Simulation summary

Crystal, System, Theory, Remark, Result
Cl substituting for Ni at the coincidence interface of Si-terminated NiSi2(111) with Ta-terminated WC-type TaN(0001), "Γ = 1/0.88 atoms/nm², 7:12 interface supercell, twisted by 10.9°, TaN lattice strained -1% and -1%", r2SCAN meta-GGA, "not checked against measurements; an idealized interface, with no sites tried inside the TaN; the solute relaxes over 1 Å off that site", "lowest segregation energy, referenced to a substitutional site in bulk NiSi2 (negative values favour segregation) -2.60 eV"
Cu substituting for Ni at the Σ3 (111)[1-10] symmetric tilt boundary in fluorite NiSi2, "solute on the Ni site 2.1 Å away from the interface plane, boundary area of 0.88 nm² per solute atom", r2SCAN meta-GGA, not checked against measurements, impurity segregation energy with respect to a substitutional lattice site in bulk NiSi2 (negative if bound) -0.77 eV
As replacing Si at the coincidence interface between Si-terminated NiSi2(111) and Si-terminated 3C-SiC(111), "Γ = 1/1.13 atoms/nm², 9:13 interface supercell, twisted by 13.9°, SiC lattice strained 2.9% and 2.9%", DFT (PBEsol), "not checked against measurements; an idealized interface, with no sites tried inside the SiC", "lowest segregation energy, referenced to a substitutional site in bulk NiSi2 (negative values favour segregation) -0.54 eV"
substitutional Cu at the Ni site of the Si-terminated NiSi2(111)/N-terminated TiN(111) coincident-site heterointerface, "Γ = 1/0.88 atoms/nm², 7:12 interface supercell, twisted by 10.9°, TiN lattice strained -2.8% and -2.8%", r2SCAN meta-GGA, "not checked against measurements; an idealized interface, with no sites tried inside the TiN", "lowest segregation energy, referenced to a substitutional site in bulk NiSi2 (negative values favour segregation) -0.99 eV"